Computed values

KTlO₂ (R3̄m, rhombohedral) by DFT-HSE06 -> calculated Eg 2.08 eV
NaInSe₂ (R3̄m, rhombohedral) by DFT-HSE06 -> calculated Eg 1.84 eV
scheelite-type BaMoO₄ by DFT-r2SCAN -> calculated Eg 4.51 eV [experimental value: optical gap = 4.47 eV (scheelite, powder, ball-milled 30 min at 850 rpm, crystallite size 27 nm, UV-Vis absorption)]
K₂SeO₃ (P3̄, trigonal) by DFT-HSE06 -> calculated Eg 5.76 eV